compound, symmetry, case, method, remark, result
ordered CdSn0.5Si0.5Bi2, I-4, -, TASK, -, density of states within about 0.2 eV of the Fermi level 0.019 states/eV per atom
Sc6Ga2O, Fm-3m, -, PBEsol, -, density of states within about 0.2 eV of the Fermi level 0.971 states/eV per atom; shear modulus (Hill average) 48.60 GPa; Young's modulus (Hill average) 122.9 GPa; elastic constant C11 138.5 GPa; elastic constant C12 61.13 GPa; elastic constant C44 56.63 GPa
NbCoNiSi2, I-4m2, -, r2SCAN, -, density of states within about 0.2 eV of the Fermi level 0.426 states/eV per atom; spin polarisation near the Fermi level -5.72 %; largest spin moment on one atom 0.743 μB
germanium antimonide, Fm-3m, -, LDA, -, "density of states within about 0.2 eV of the Fermi level 0.482 states/eV per atom; Drude plasma energy (mean over directions) 11.17 eV; resistivity times mean free path, ρλ (mean over directions) 6.133 10⁻¹⁶ Ω m²"
Ag1 Rh1 Te2, R-3m, -, AM05, -, density of states within about 0.2 eV of the Fermi level 0.230 states/eV per atom; mean Fermi velocity 3.226 10⁵ m/s
Ta2Sn, P63/mmc, -, LDA (VWN), -, density of states within about 0.2 eV of the Fermi level 0.812 states/eV per atom
Sb4AlP4As, I-4m2, on the lattice of In4AlP4As, PBEsol, doubtful, density of states within about 0.2 eV of the Fermi level 0.425 states/eV per atom
ordered Al0.5In0.5Ni, P6_3/mmc, -, LDA, -, density of states within about 0.2 eV of the Fermi level 0.437 states/eV per atom